Simulation summary

Formula	Case	Method	Remark	Result
bare (0001)-oriented ruthenium surface	C atom (bonded to H, O and 2 C) of intact adsorbed AlMe2(OiPr), surface coverage 0.99 nm⁻²	r2SCAN on r2SCAN+rVV10 geometries	at best metastable, as a reacted form is lower	Bader charge of C (ground state) 0.54 e; Bader charge of C (with the core hole, counting its charge) -0.55 e; adsorbate's gain of Bader electrons with the core hole (which overstates the charge transfer) 0.50
amorphous SiO2 surface with Si-CH3 species at an areal density of 4.1 nm⁻²	C atom (in a molecule with no bond to the surface; bonded to H and 2 C; one of 5 alike) of intact adsorbed PhSH, surface coverage 0.69 nm⁻²	r2SCAN on r2SCAN+rVV10 geometries	one small patch, and a learned potential made the glass	Bader charge of C (ground state) 0.06 e; Bader charge of C (with the core hole, counting its charge) -1.23 e; adsorbate's gain of Bader electrons with the core hole (which overstates the charge transfer) 0.06; range of the initial-state C 1s shifts over the like atoms (highest less lowest) 0.27 eV
HfO2(-111) (monoclinic, hydroxylated, 2.3 terminal OH nm⁻² + 2.3 bridging OH nm⁻²)	C atom (in C6H16HfN2; bonded to 3 H and C; C-C 1.52 Å) of the adsorbed product of the step O-H* + O-Hf(NEtMe)3* → (O)2Hf(NEtMe)2* + HNEtMe (earlier: Hf(NEtMe)4 binds at O-H and loses NEtMe as HNEtMe), surface coverage 0.76 nm⁻²	r2SCAN on r2SCAN+rVV10 geometries	the product may have lower forms	Bader charge of C (ground state) -0.06 e; Bader charge of C (with the core hole, counting its charge) -1.14 e; adsorbate's gain of Bader electrons with the core hole (which overstates the charge transfer) 0.13
hydroxyl-terminated α-Al2O3(0001) at a bridging OH coverage of 15.3 nm⁻²	C atom (in C7H9Ru; bonded to H, 2 C and Ru; one of 4 alike) of the adsorbed product of the step O-H* + Ru(EtCp)2 → O-Ru(EtCp)* + EtCpH, surface coverage 0.73 nm⁻²	r2SCAN on r2SCAN+rVV10 geometries	the product may have lower forms	Bader charge of C (ground state) -0.13 e; Bader charge of C (with the core hole, counting its charge) -1.18 e; adsorbate's gain of Bader electrons with the core hole (which overstates the charge transfer) 0.22; range of the initial-state C 1s shifts over the like atoms (highest less lowest) 0.32 eV